First-principles data

At the r2SCAN with a full core hole level, an O atom (neighbours In at 2.10 Å (which has 5 O), In at 2.12 Å (5 O), In at 2.13 Å (5 O); 2.85 Å from the defect) at an O vacancy (charge +2; the missing O was bonded to 1 In, 1 Ga and 1 Zn; nearest metals Zn at 2.3 Å, In at 2.6 Å, Ga at 2.7 Å, Zn at 3.2 Å and In at 3.4 Å) in non-crystalline InGaZnO4 (broadening width 1 eV, energies corrected to reproduce the experimental peak in ZnO) (remark: such values missed their lab check; a learned potential made the glass) shows an O K-edge XANES onset energy at σ = 0.25 Mb of 531.25 eV, a centre of gravity of the oxygen K-edge X-ray absorption spectrum over 528–548 eV of 538.36 eV, an O K-edge NEXAFS peak position (1st of 4) of 532.7 eV, an energy position of oxygen K-edge XANES peak 2 of 4 of 537.0 eV, an O K-edge absorption peak energy (3rd of 4 peaks) of 539.8 eV and a photon energy of the 4th of 4 absorption maxima at the oxygen K edge of 543.0 eV.